{"formula": "cubic Mo", "sg": "Im3̄m", "case": "Au solute atom at the (110) surface, unreconstructed vicinal (5 4 1̄) surface, steps along [11̄1], terrace width 11.5 Å, one Au per 8.1 Å of step length, Au adatom at a terrace site", "xc": "GGA-PBEsol", "remark": "converged only to about 0.04 eV", "work function change relative to the clean surface [eV]": -0.10}
{"formula": "cubic Ir", "sg": "Fm3̄m", "case": "Sn solute atom at the (111) surface, vicinal (332) face without reconstruction, 12.5 Å terraces separated by close-packed B ledges (triangular microfacets), one Sn solute per 8.1 Å of ledge, replacing an outermost-layer Ir atom at the centre of the terrace", "xc": "GGA-PBEsol", "remark": "converged only to about 0.04 eV", "work function change relative to the clean surface [eV]": -0.19}
{"formula": "cubic Cu", "sg": "Fm3̄m", "case": "adsorbed Br* on the (100) facet, step-site Br bonded to 2 edge plus 2 terrace Cu neighbors, non-reconstructed (9 1̄ 1) slab, steps ∥ [011], 11.4 Å terraces, 7.6 Å of step per adsorbate", "xc": "GGA-PBEsol", "remark": "converged only to about 0.04 eV", "work function change relative to the clean surface [eV]": 0.00}